DFT results

When Ag₂CdSiTeS₃ (Cm, monoclinic) is calculated with PBEsol, with the gap widened to HSE06's, the electronic part of the relative permittivity after widening the bandgap to that of HSE06 is 6.4 and the static dielectric constant ε0 with a scissor correction to the HSE06 gap is 10.1. When Cu2ZnGeSe2S2 (Pmn21) is calculated with r2SCANh, the high-frequency dielectric constant ε∞ is 7.45, the min ω_opt(Γ) is 58 cm-1 and the highest Γ-point phonon frequency including LO–TO splitting is 390 cm-1.